The In-Mn complex formed by replacing two Ag atoms with one In and one Mn in silver (Ag) (No. 225) (108-site supercell, 5.05 Å apart, on lattice sites 5.03 Å apart, sharing 2 host neighbours) was studied in DFT-r2SCAN, where its change in the relaxation volume on pairing equals 0.4 Å³, its largest displacement of a host atom equals 0.04 Å, its Bader charge of In equals 0.46 e, its shortest In-Ag distance equals 2.92 Å, its displacement of In off the lattice site equals 0.00 Å and its Bader charge of Mn equals 0.82 e.

Within DFT-r2SCAN, brittle cleavage parallel to the (111) crystallographic plane of aluminum nitride (AlN) (No. 216) (cut between atomic planes 1.89 Å apart, with Al outermost on one side and N on the other) is found to have a traction (at a rigid opening of 1.4 Å) of 36.1 GPa, a traction (at a rigid opening of 1.9 Å) of 14.9 GPa, a traction (at a rigid opening of 2.6 Å) of 3.30 GPa and a traction (at a rigid opening of 3.6 Å) of 0.57 GPa.

Co diffusion along the Σ13 (320)[001] symmetric tilt grain boundary in fcc Cu was studied in RPBE (remark: the same calculation in r2SCAN missed its lab check), where its segregation energy from its most stable site in bulk Cu (negative if bound) equals 0.06 eV.

the reaction SiH2Cl2* → SiH2Cl* + Cl* on Ni/Si-terminated NiSi(111) precovered with 6.9 Cl per nm² (1.16 nm² cell) was studied in harmonic transition-state theory on rev-vdW-DF2 (remark: this method missed its lab check on clean surfaces' barriers), where its log10 of the forward rate constant in s⁻¹ (200 °C) equals -2.3, its log10 of the forward rate constant in s⁻¹ (300 °C) equals -0.1, its log10 of the forward rate constant in s⁻¹ (400 °C) equals 1.6 and its log10 of the reaction probability per collision from the gas (300 °C, if the layer doesn't block it) equals -13.0.

A cobalt interstitial defect (Co_i) in α-alumina (No. 167) (charge +2, spin 3/2, about Ci symmetry, nucleus: Al with 6 O at 1.83 to 2.03 Å, 3.69 Å from the atom with the most spin, mean of 2 alike) was studied in DFT-HSE06 (remark: the isotropic part lacks core polarization), where its isotropic ²⁷Al hyperfine coupling a equals 1.62 MHz and its axial ²⁷Al hyperfine coupling b (A∥ = a + 2b) equals 0.53 MHz.

Zr(C2H5)CpCl2 adsorbed on Al-terminated D023-ZrAl3(110) was studied in rev-vdW-DF2 (remark: a bond is so stretched that an adsorbate may be little more than its pieces), where its Zr-Cl bond length within the adsorbate equals 2.62 Å.

Within rev-vdW-DF2, an ordered monolayer of the sulfonic acid C12H26O3S (R-SO3H → RSO3* + H*, R = dodecyl, H* on a surface anion) on bare RuO2(110) (5.1 molecules per nm², 2 per cell) (remark: not checked against measurements; r2SCAN+rVV10's magnetism here may be an artefact; not every molecule is bonded to the surface; protons moved, so the layer isn't quite the equation's product; without spin, though the layer may be magnetic) is found to have a reaction energy per molecule (from the uncoated surface and the gas, negative if favourable) of -2.88 eV and a reaction energy per area (from the uncoated surface and the gas, negative if favourable) of -14.7 eV/nm².

An O atom (neighbours Zn at 1.97 Å (which has 4 O), In at 2.10 Å (6 O), In at 2.11 Å (6 O), In at 2.39 Å (6 O)) in non-crystalline In–Ga–Zn oxide with [In]:[Ga]:[Zn] = 4:1:1 (defect-free, quenched sample 7, rearranged to a lower form, 1 eV broadening, energy scale calibrated to ZnO's measured peak) was studied in LAK with a full core hole on r²SCAN geometries (remark: not checked against measurements; a learned potential made the glass), where its peak cross-section of the O K-edge absorption (1st of 2 peaks) equals 0.97 Mb and its peak cross-section of the O K-edge absorption (2nd of 2 peaks) equals 0.66 Mb.

the reaction HCOOH* → HCOO* + H* on Ir(111) precovered with 1.9 (MeCp) per nm² (1.61 nm² cell) was studied in r²SCAN+rVV10//rev-vdW-DF2 (remark: the same calculation in rev-vdW-DF2 missed its lab check on clean surfaces' barriers; the clean surface's cell may differ in width), where its energy of the transition state less that on the clean surface, both relative to the gas equals -0.09 eV.

Within PBEsol with a finer k-mesh on r²SCAN+rVV10 geometries, a T-phase (P4mm) BaTiO3 (001) layer between two grounded Pt (001) contacts (17 cation planes thick, ending in BaO, fcc Pt strained to fit the film, abrupt single-domain model, with La in place of all the outermost cations at its top interface, polarized away from the top interface) (remark: the same calculation in HSE06 missed its lab check) is found to have an electron barrier (interface that the polarization points away from) of 0.83 eV, an electron barrier (interface that the polarization points toward) of 1.01 eV, a hole barrier (interface that the polarization points away from) of 1.00 eV and a hole barrier (interface that the polarization points toward) of 0.82 eV.

Within ωB97M-V//ωB97X-D3(BJ), the gas-phase protolysis TaHCp2Cl2 + HCl → TaCp2Cl3 + H2 (remark: this method missed its lab check on transition metals' reaction enthalpies) is found to have a reaction enthalpy at 298 K of -36.4 kJ/mol, a Gibbs energy of reaction at 100 °C and 1 bar of -23.2 kJ/mol, a Gibbs energy of reaction at 200 °C and 1 bar of -20.1 kJ/mol, a Gibbs energy of reaction at 300 °C and 1 bar of -17.3 kJ/mol and a Gibbs energy of reaction at 400 °C and 1 bar of -14.7 kJ/mol.

the reaction Co(tmeda)Cl2* → Co(CH3N(CH3)CH2CHN(CH3)CH3)Cl2* + H* on Co(0001) (tmeda: tetramethylethylenediamine) was studied in rev-vdW-DF2 (remark: this method missed its lab check; the barrier may be far too high, as the path may not begin at the reactant's lowest pose; it probably has a faster way to split; further bonds break past the saddle), where its energy of the transition state relative to the gas-phase reactant equals -0.42 eV.

Within r²SCAN+rVV10//rev-vdW-DF2, scission of surface-bound CCCHC(O)CO into surface-bound CCCHCO and CO on Rh(100) (remark: not checked against measurements) is found to have a reaction energy (each species adsorbed separately) of -1.03 eV.

the aqueous cleavage of the Ge-Ge bond of GeH2(GeH3)-GeH3 (a cluster model of germanium) by OH⁻ (4 further explicit waters, etchant at 1 mol/L, direct path with no adduct) was studied in B3LYP-D4/C-PCM (remark: this method missed its lab check; ωB97M-V's barriers for Ge and SiGe are far above those from measured etch rates), where its Gibbs energy rise at 25 °C (between the two points that set ωB97M-V's barrier) equals 110.6 kJ/mol.

Within DD-PBE0 on HSE06 geometries, germanium replacing yttrium neighboring an oxygen vacancy defect (Ge_Y–v_O) in cubic yttrium oxide (No. 206) (charge -2, spin 1/2, on the Y site with 6 O at a mean 2.28 Å, about C1 symmetry, nucleus: O with 1 Ge at 1.93 Å and 3 Y at 2.23 to 2.34 Å, 1.93 Å from the atom with the most spin) is found to have an isotropic ¹⁷O hyperfine coupling a of -7.76 MHz, an axial ¹⁷O hyperfine coupling b (A∥ = a + 2b) of -7.98 MHz, a quadrupole coupling eQVzz/h of ¹⁷O of -4.85 MHz and a net spin on the atom (in its Voronoi cell) of 0.055 electrons.

Within PBEsol on HSE06 geometries, arsenic replacing silicon neighboring zirconium replacing silicon (As_Si–Zr_Si) in α-quartz silica (charge 0, spin 1/2, about C1 symmetry, nucleus: O with 1 Si at 1.63 Å, 1 As at 1.86 Å and 1 Zr at 2.84 Å, 1.86 Å from the atom with the most spin) (remark: this charge is never the stable one) is found to have an isotropic ¹⁷O hyperfine coupling a of -108 MHz, an axial ¹⁷O hyperfine coupling b (A∥ = a + 2b) of -36.6 MHz, a quadrupole coupling eQVzz/h of ¹⁷O of -5.34 MHz and a net spin on the atom (in its Voronoi cell) of 0.223 electrons.

The recoil ejection of Mo from the surface of initially bare Mo(100), then modified (added S: 10.1 per nm²) (kick along the outward normal to the Mo atom, which has 9 Mo-Mo and 4 Mo-S bonds to the surface and lies 1.56 Å below the highest atom, 0.79 nm² cell at 0 K) was studied in r²SCAN molecular dynamics (remark: not checked against measurements), where its outward kinetic energy left to the Mo once it has escaped (estimated after a recoil of 11.1 eV) equals 0.89 eV and its outward kinetic energy left to the Mo once it has escaped (estimated after a recoil of 13.15 eV) equals 3.50 eV.

Within HSE06 ΔSCF, a Si atom (bonded to 4 O at 1.59 to 1.71 Å; 2.1 Å from the defect's centre; 1.7 Å into the amorphous SiO2 from the interface) at an O vacancy (charge +2; 0.3 Å into the amorphous Hf0.5Zr0.5O2 from the interface) in a stack of a-Hf0.5Zr0.5O2 on a-SiO2 (remark: atoms' shifts narrowly missed their lab check; one small model of the interface; includes a wider rearrangement of the stack; atoms move off their sites; the frozen core made Si's shifts 12% too large in test molecules) is found to have a core-level Si 2p binding-energy shift (relative to the same atom without the defect) of 1.87 eV.

substitutional N on the O site in amorphous Ga-Zn-O (Ga:Zn = 1:2) (mean over 7 sites with 1 Ga + 3 Zn around the defect's anion, Fermi level at the conduction band minimum, against ½N2 and ½O2) was studied in DFT-HSE06 (remark: a learned potential made the glass; not checked against measurements, and a related check on crystals missed), where its formation energy (charge -1) equals 3.51 eV.

Within DFT-HSE06, a vacancy of Al in zinc-blende AlAs (F-43m) (net spin 2 μB at charge -1 and 1 μB at charge -2) (remark: the spin is unsure; the carrier changes its orbital on the way; from an extrapolated curve; such barriers missed their lab check, and real ones can be far lower) is found to have a classical capture barrier from the configuration-coordinate curves (hole capture at charge -2) of 0.87 eV.

Within DFT-r2SCAN, an O atom (bonded to 1 Ga and 2 Zn; 3.98 Å from the defect) at interstitial H (charge +1; as a hydroxyl; nearest metals Ga at 2.4 Å, Zn at 2.5 Å, Ga at 2.5 Å, Ga at 2.6 Å and Zn at 3.3 Å) in amorphous Ga-Zn oxide (Ga:Zn = 2:1) (remark: not checked against measurements; a learned potential made the glass; without the cell's charged background, about 0.2 eV higher per unit of positive charge; with the core hole its sign may differ) is found to have an initial-state O 1s binding-energy shift (relative to its element's mean in the defect-free film) of -0.46 eV and an initial-state O 1s binding-energy shift (relative to the same atom without the defect) of 0.05 eV.

the first transition state in the aqueous cleavage of the Si-Si bond of SiH(SiH3)2-SiH3 (a cluster model of silicon) by HF2⁻ (4 further explicit waters, etchant at 1 mol/L, associative path; at this point: Si-F forms and 2 H transfers) was studied in B3LYP-D4/C-PCM, where its Si-Si distance (bond to the leaving group) equals 2.340 Å, its magnitude of the imaginary frequency equals 124 cm-1, its Si-F distance (forming bond) equals 2.077 Å and its angle between the forming bond and the bond to the leaving group equals 88 degrees.

Within ωB97M-V//r²SCAN+rVV10, the reaction La(Me2amd)2* + Cl* → La vacancy + LaCl(Me2amd)2(g) (Me2amd = N,N'-dimethylacetamidinate) at a top La atom (originally bonded to 8 Cl) on LaCl3(10-10) (1.96 nm² cell) (remark: not checked against measurements) is found to have a desorption energy of the etch product of 5.13 eV.

Within DD-r²SCAN, Be on Ga's site next to a vacancy of N in wurtzite GaN (P63mc) (in its lowest form at each charge) (remark: not checked against measurements) is found to have a lowest principal value of the elastic dipole (positive if it expands the crystal) (charge 0) of -14.7 eV, a middle principal value of the elastic dipole (positive if it expands the crystal) (charge 0) of -14.7 eV and a highest principal value of the elastic dipole (positive if it expands the crystal) (charge 0) of -2.2 eV.

Within rev-vdW-DF2, an adsorbed cobalt cluster of 3 atoms on clean monoclinic ZrO2(-111) (lowest form found, unreacted with the surface) (remark: the same calculation in r2SCAN+rVV10 missed its lab check; rests on an intact structure that is metastable against reacting with the surface) is found to have a binding energy per atom against isolated adatoms (positive if bound) of 1.30 eV and an energy to detach one atom as an isolated adatom of 2.04 eV.

The reaction GeCl2(g) + Cl* → GeCl3* (insertion in a surface bond) at a surface Ge atom on Cl-covered Ge(111) (1.25 nm² cell) was studied in RPBE//r²SCAN+rVV10 (remark: not checked against measurements), where its activation barrier (from the adsorbed state) equals 1.48 eV, its transition-state energy (relative to the separated reactants) equals 1.63 eV, its reverse barrier equals 0.65 eV and its overall barrier (largest rise from any state to a later one) equals 1.63 eV.

One triplet O2 molecule in BSG (Si30B8O72, B:Si = 4:15) (at one cell's lowest site, centred 3.13 Å from the nearest atom of the undisturbed glass, closest contact O to B 3.00 Å) was studied in rev-vdW-DF2 on r²SCAN+rVV10 geometries (remark: not checked against measurements; the glass is a bond-switching model; the search can miss sites where the gas takes an electron or reacts), where its solution energy (from the free gas, negative if bound) equals -0.25 eV.

Within HISS, an unsaturated bond on a C atom bonded to three Si atoms, close to the interface of SiO2 on the polar faces of 4H-SiC, model 2 (0.8 Å into the 4H-SiC from interface 2, the C face, (000-1), of 4H-SiC against SiO2, total charge 0, reaction: C• + H2 → C-H + H) (remark: one path at one site in one model; the same calculation in HSE06 missed its lab check) is found to have an energy of the transition state relative to the neutral dangling bond alone and H2 in the gas of 0.95 eV, an energy of the final state relative to the neutral dangling bond alone and H2 in the gas of 0.71 eV and a reaction energy from separated reactants to separated products of 0.07 eV.

the aqueous cleavage of the Si-Si bond of SiH(OSiH3)2-SiH3 (a cluster model of silicon's native oxide) by OH⁻ with N(CH3)4⁺ (3 further explicit waters, etchant at 1 mol/L, its parts already together, associative path) was studied in ωB97M-V/SMD//B3LYP-D4 (remark: this method missed its lab check), where its gas-phase electronic part of the Gibbs energy barrier at 25 °C equals -49.9 kJ/mol, its continuum solvation part of the Gibbs energy barrier at 25 °C equals 13.0 kJ/mol, its zero-point part of the Gibbs energy barrier at 25 °C equals 3.6 kJ/mol, its thermal enthalpy part of the Gibbs energy barrier at 25 °C equals -2.4 kJ/mol and its entropic (-TΔS) part of the Gibbs energy barrier at 25 °C equals 64.7 kJ/mol.

Within RPBE//rev-vdW-DF2, the reaction Ni(CH2CHCH2)2* → Ni(CH2CHCH2)* + CH2CHCH2* on Ni-terminated δ-Ni2Si(100) (axes b < a < c) precovered with 6.7 CH3 per nm² (1.05 nm² cell) (remark: the layer rearranges into a higher form than its reference, and a lower one may exist; DFT didn't follow the whole path; it binds differently on the clean surface) is found to have an energy of the transition state less that on the clean surface, both relative to the gas of 4.10 eV.

Within HSE06 ΔSCF on r²SCAN+rVV10 geometries, a C atom (bonded to 3 H and C) of intact adsorbed EtSH on bare 4H-SiC(11-20) (coverage 0.93 per nm²) (remark: its lab check passed, but had no case like this; at best metastable, as a reacted form is lower) is found to have a core-level C 1s binding energy (from the vacuum level of the adsorbate-free surface, calibrated to one measured line) of 290.70 eV and a core-level C 1s binding-energy shift (relative to the substrate's own line) of 2.80 eV.

Within PBE0-D3(BJ)//ωB97X-D3(BJ), the gas-phase oxidative addition CoCp(CO) + GeH4 → CoH(GeH3)Cp(CO) (remark: the same calculation in ωB97M-V missed its lab check on transition metals' reaction enthalpies) is found to have a reaction enthalpy at 298 K of -66.1 kJ/mol.